{"formula": "Si2GeSn", "sg": "R3m", "case": "bismuth incorporated on the germanium sublattice (Bi_Ge), 1 in 7", "xc": "PBE", "remark": "doubtful", "mean density of states in a window of roughly ±0.4 eV centred on E_F [states/eV per atom]": 0.187}
{"formula": "TaNbC2", "sg": "P4/mmm", "case": "hafnium incorporated on the niobium sublattice (Hf_Nb), 1 in 8", "xc": "r2SCAN", "mean density of states in a window of roughly ±0.4 eV centred on E_F [states/eV per atom]": 0.317}
{"formula": "Hf3TiN4", "sg": "I4/mmm", "case": "neutral C interstitial, 32-atom cell", "xc": "SCAN", "mean density of states in a window of roughly ±0.4 eV centred on E_F [states/eV per atom]": 0.313}
{"formula": "HfTiMo2Si4", "sg": "Pmm2", "case": "germanium incorporated on the silicon sublattice (Ge_Si) (next to 2 Hf, 3 Mo, 6 Si and 1 Ti), 25% Ge", "xc": "TPSS", "mean density of states in a window of roughly ±0.4 eV centred on E_F [states/eV per atom]": 0.563}
{"formula": "Cr3Si-type Nb3Pt", "case": "neutral niobium-on-platinum antisite defect (Nb_Pt), 32-atom cell", "xc": "r2SCAN", "mean density of states in a window of roughly ±0.4 eV centred on E_F [states/eV per atom]": 0.882}
{"formula": "TaW2MoN4", "sg": "P3m1", "case": "neutral tantalum-site vacancy (V_Ta), 32-atom cell", "xc": "PBE", "mean density of states in a window of roughly ±0.4 eV centred on E_F [states/eV per atom]": 0.488}
{"formula": "rocksalt SnAs", "sg": "Fm-3m", "case": "silicon incorporated on the arsenic sublattice (Si_As), 1 in 16", "xc": "PBE", "mean density of states in a window of roughly ±0.4 eV centred on E_F [states/eV per atom]": 0.387}
{"formula": "FePtNi", "sg": "P3m1", "case": "cobalt incorporated on the iron sublattice (Co_Fe), under -1% of biaxial strain in the (0001) plane, 25% Co", "xc": "PBE", "mean density of states in a window of roughly ±0.4 eV centred on E_F [states/eV per atom]": 0.964, "spin polarization near E_F [%]": -58.40, "total spin magnetic moment of the cell [μB]": 14.04, "largest local magnetic moment (spin contribution) [μB]": 2.864}
{"formula": "NbWSe4", "sg": "P-3m1", "case": "chlorine incorporated on the selenium sublattice (Cl_Se) (site 4 of 4), 1 in 24", "xc": "PBE", "remark": "doubtful", "mean density of states in a window of roughly ±0.4 eV centred on E_F [states/eV per atom]": 0.348}
{"formula": "SnPtSSe3", "sg": "P3m1", "xc": "LDA", "mean density of states in a window of roughly ±0.4 eV centred on E_F [states/eV per atom]": 0.193}
{"formula": "SnSi3CGe3", "sg": "Pm", "xc": "r2SCAN", "mean density of states in a window of roughly ±0.4 eV centred on E_F [states/eV per atom]": 0.136}
{"formula": "NbS2", "case": "neutral S vacancy in a sheet, 36-atom cell", "xc": "PBEsol", "mean density of states in a window of roughly ±0.4 eV centred on E_F [states/eV per atom]": 0.543}